{"formula": "fluorinated monoclinic HfO2(-111), with 18.3 F per nm²", "case": "one impact of a neutral 25 eV Ar atom, incident along the normal, aimed at a point 0.1 Å from the highest Hf atom, on a line that passes 0.54 Å from F 1.8 Å above the top and 0.10 Å from Hf at the top, slab at 0 K", "xc": "r2SCAN molecular dynamics", "remark": "one trajectory, not a mean", "energy of the most energetic F recoil in the target [eV]": 13.78}